bare monoclinic HfO2(001), surface Hf atom (bonded to 5 O and H; 0.9 Å below the adsorbate-free surface's top heavy atom) beside intact adsorbed GeH4, coverage 0.95 per nm² | HSE06 ΔSCF on r2SCAN+rVV10 geometries (remark: its lab check passed, but had no case like this; the surface is metastable, as it has a lower form; its calibration, in a metal, may not carry over; at best metastable, as a reacted form is lower; less sure for a transition metal in a compound) | core-level Hf 4f7/2 binding energy (from the vacuum level of the adsorbate-free surface, calibrated to one measured line): 22.12 eV